Calculated properties

K2ZrV2O8 (space group P-3) was studied in DFT-r2SCAN, where its effective mass of electrons equals 2.46 mₑ. Within DFT-r2SCAN, Li2PbGeS4 (space group I-42m) is found to have an effective mass of electrons of 0.47 mₑ. Within DFT-r2SCAN, PbSiO4 (space group I41/amd) is found to have an effective mass of electrons of 0.20 mₑ. CaMgZn4As4 (space group P-3m1) was studied in DFT-r2SCAN, where its effective mass of electrons equals 0.29 mₑ. Li2PbS2 (space group P-3m1) was studied in r2SCAN+rVV10, where its effective mass of electrons equals 0.50 mₑ. Within DFT-r2SCAN, SrTeO4 (space group P2/c) is found to have an effective mass of electrons of 0.57 mₑ. Within DFT-r2SCAN, BaSrSeS (space group R3m) is found to have an effective mass of electrons of 0.43 mₑ. Within r2SCAN+rVV10, GaS (space group C2/m) is found to have an effective mass of electrons of 0.37 mₑ.